Computed values

- Ni2ZrSb (P63/mmc): DFT (r2SCAN) formation energy -0.59 eV/atom
- orthorhombic HgLi4P2 (Immm): hybrid DFT (HSE06) calculated band gap 1.29 eV